monoclinic CdZn2Te3 in Cm, neutral antisite zinc on the cadmium sublattice (site 1 of 2), 36-atom cell, μi = μi(pure element) by MACE-MPA-0 (machine-learned potential) → formation enthalpy -0.08 eV
orthorhombic ordered In0.75Al0.25P in Pmm2 by MACE-MPA-0 (machine-learned potential) → ΔHf -0.32 eV/atom
VPt3 in Pm-3m, (111) surface, 9.0 Å film by DFT-LDA → N(E) within ~0.2 eV of EF 1.259 states/eV per atom, spin polarization ratio near the Fermi energy 54.76 %, maximum local spin moment 0.981 μB
monoclinic ordered Al0.625In0.375P0.5As0.25Sb0.25 in Cm by GGA-PBEsol → ΔHf -0.27 eV/atom
rhombohedral SrPb3S2Se2 in R-3m, silver at the strontium position, 1 out of 4 by GGA-PBEsol → substitution energy 4.63 eV
tetragonal KMgSb in P4/nmm, (100) facet, 14.5 Å thick by GGA-PBE → ionization potential 3.62 eV
Al2PAs in P3m1, neutral P-on-As antisite, 36-atom cell, from the pure elements by PBE+D4 (remark: doubtful: it includes the strain energy of another functional's geometry) → formation enthalpy -0.30 eV
hexagonal Ge3C in P-6m2, (11-20) facet, 3.6 Å thick by GGA-PBE → surface energy γ 0.19 J/m²